First-principles data

[DFT (PBEsol)] Ir₄FeRu(1 1 0) (space group #47), 6.5 Å film: specific surface energy = 2.6 J m⁻²